4H-SiC, Sn substituting for C (SnC), 4H phase, neutral defects on hexagonal C sites, average over crystal directions; r2SCAN + T-matrix and Boltzmann transport (remark: this method missed its lab check; rough, as it's largely extrapolated to long waves); kL (300 K, defect conc. 1e21 cm⁻³) 47.5 W/(m K)